According to anisotropic Eliashberg theory in r2SCAN, ScHf2N3 (space group P-3m1) has a superconducting temperature by anisotropic Eliashberg theory in r2SCAN of 4.7 K.

At the anisotropic Eliashberg theory in r2SCAN level, ZrSc4N5 (space group Immm, no. 71) shows a superconducting temperature by anisotropic Eliashberg theory in r2SCAN of 0.4 K.

According to anisotropic Eliashberg theory in r2SCAN, Ti3ZrN4 (space group R-3m, no. 166) has a superconducting temperature by anisotropic Eliashberg theory in r2SCAN of 12.3 K.

At the anisotropic Eliashberg theory in r2SCAN level, Pr4Ge2Cl3 (space group P-3m1, no. 164) shows a superconducting temperature by anisotropic Eliashberg theory in r2SCAN of 0.2 K.